DFT results

| Formula | Symmetry | Case | Functional | S at carrier concentration 1e+18 cm⁻³ and T = 600 K [μV K⁻¹] | S at carrier concentration 1e+19 cm⁻³ and T = 600 K [μV K⁻¹] | S at carrier concentration 1e+20 cm⁻³ and T = 600 K [μV K⁻¹] | S at carrier concentration 1e+21 cm⁻³ and T = 600 K [μV K⁻¹] |
|---|---|---|---|---|---|---|---|
| 2H-barium nickel trioxide | P6_3/mmc | free carriers (electrons) | r²SCAN+U + spin-orbit coupling | -820 | -622 | -424 | -230 |